First-principles data

According to r2SCAN+rVV10+SOC, SnO [P6$_{3}$mc] has a theoretical smallest direct gap of 1.834 eV. Experimentally, SnO (P4/nmm) has a smallest direct gap of 2.27 eV.